First-principles data

Within HSE06, Pb3HgSe2Te2 [R-3m] is found to have a V/N of 30 Å³ per atom.